Calculated properties

1. solid Ti(C9H20N3)2Cl2 (C9H20N3 has SMILES CCN=C([N-]C(C)(C)C)N(C)C), hypothetical P21/c molecular crystal with the packing of its Zr counterpart, primitive cell with Z = 4, disorder represented by an ordered model: rev-vdW-DF2 mean Ti-Cl bond length 2.344 Å, mean Ti-N bond length 2.087 Å, shortest intermolecular C-C contact 3.21 Å, shortest intermolecular H-H contact 2.08 Å, shortest intermolecular C-H contact 2.71 Å